Calculated properties

Crystal; System; Theory; Remark; Result
perovskite SrTiO3/CaTiO3 (110) superlattice; 2 and 2 cation planes in turn, stress-free, space group P-1; r2SCAN+rVV10; not checked against measurements; "mean bond length of Sr 2.668 Å; shortest bond of Sr 2.476 Å; effective coordination number of Sr 10.2; largest displacement of Sr from its ideal site 0.08 Å; mean bond length of Ca 2.535 Å; shortest bond of Ca 2.362 Å"
Pca2₁ Hf0.5Zr0.5O2 with 3.12% Sr on cation sites, compensated by vacancies on 1.56% of O sites; (001) film at +1% biaxial strain, one quasi-random Zr16Hf15SrO63 cell; r2SCAN+rVV10; -; mean bond length of Sr 2.450 Å